Simulation summary

crystal; case; functional; remark; log10 of the defect diffusion coefficient in cm²/s for charge state +1 at 100 °C; log10 of the defect diffusion coefficient in cm²/s for charge state +1 at 200 °C; log10 of the defect diffusion coefficient in cm²/s for charge state +1 at 300 °C; log10 of the defect diffusion coefficient in cm²/s for charge state +1 at 400 °C
interstitial H in amorphous InGaZnO4 of low density (5.53 g/cm³); 168-atom sample no. 8; HSE06 + transition-state theory with r2SCAN prefactors; "a learned potential made the glass; the activation energy is too high, to judge by measurements"; -19.9; -15.9; -13.2; -11.4